First-principles data

[SevenNet-0 (machine-learned potential)] MoAg2 [Immm]: lowest zone-centre optic mode frequency (negative when imaginary) = 74.80 cm-1